Crystal & Symmetry & Method & VBM offset between the two spin channels [eV] & CBM offset between the two spin channels [eV] \\
\hline
C12H24Ca2CoN6O24 & P-1 & r²SCAN+U+rVV10 & 0.35 & 0.02 \\
Fr$_2$RbAmCl$_6$ & Fm-3m & r²SCAN+rVV10 & 1.86 & 2.55 \\
Cs$_2$Rb$_3$OsO$_6$ & C2/m & r2SCAN & 1.46 & 0.22 \\
Li$_7$Nb$_8$O$_{24}$ & P1 & r2SCAN & 0.01 & 2.62 \\
BaEu$_2$PdO$_5$ & P4/mbm & r2SCAN & 0.27 & 2.58 \\
BaCaMoF$_7$ & P2$_1$/c & r²SCAN+U & 2.50 & 0.00 \\
Mg$_{31}$NiO$_{32}$ & Pm-3m & r²SCAN+U & 0.36 & 0.84 \\
NaLi$_2$ZnF$_6$ & C2/c & r2SCAN & 0.37 & 7.05 \\
vanadium oxydibromide (VOBr$_2$) & Immm & r²SCAN+U+rVV10 & 0.09 & 1.17 \\
Rb7Fe2O8 & P21/c & r²SCAN+U & 0.71 & 1.42 \\
K$_2$PbNpCl$_8$ & P2/m & r²SCAN+U & 0.04 & 0.69 \\
elpasolite Cs$_2$KGdCl$_6$ & - & r²SCAN+rVV10 & 0.00 & 0.95 \\
Rb$_2$HgNpCl$_6$ & R3 & r²SCAN+U & 0.05 & 0.65 \\
MgV$_2$O$_4$ & P1 & r²SCAN+U & 0.14 & 0.01 \\
LaVSe$_3$ & Pnma & r2SCAN & 0.12 & 0.29 \\
AgCuNiF$_6$ & P-1 & r²SCAN+U & 0.32 & 1.76 \\
BaSr$_2$Np$_3$N$_8$ & R3m & r2SCAN & 0.05 & 0.18 \\
Mg$_2$MnVO$_6$ & P1 & r²SCAN+U & 1.50 & 0.62 \\
NaAg2CrCl6 & P21/c & r²SCAN+U & 0.01 & 1.24 \\
SrEuSi$_2$N$_4$ & I-4 & r2SCAN & 2.13 & 0.48 \\
C$_{11}$H$_{18}$EuI$_2$N$_4$O$_3$ & P-1 & r²SCAN+rVV10 & 1.84 & 0.19 \\
Co$_3$Cr$_3$Sb$_2$O$_{16}$ & P1 & r²SCAN+U & 0.38 & 0.56 \\
K$_2$BaPu$_3$O$_{12}$ & P-1 & r²SCAN+U & 0.22 & 0.04 \\
KCoAu3(CN)6 & P312 & r2SCAN & 0.14 & 0.68 \\
NaLi2NpBr6 & R3 & r²SCAN+U & 1.34 & 0.85 \\
TiV$_3$(PO$_4$)$_6$ & R3 & r²SCAN+U & 1.04 & 0.08 \\
CaLa$_2$RhO$_6$ & P2$_1$/c & r2SCAN & 0.23 & 2.07 \\
Dy₂CuB₈O₁₆ & P2₁/c, No. 14 & r²SCAN+U & 0.10 & 2.74 \\
Ni$_5$O$_6$ & C2/m & r²SCAN+U & 0.22 & 0.07 \\
C32H20Cu2Mo4N4O17 & P-1 & r²SCAN+rVV10 & 0.10 & 0.55 \\
SrNp(PO$_4$)$_2$ & Cmce & r²SCAN+U & 0.45 & 0.88 \\
Rb$_2$GaNpBr$_6$ & P2$_1$/c & r²SCAN+U & 0.67 & 0.68 \\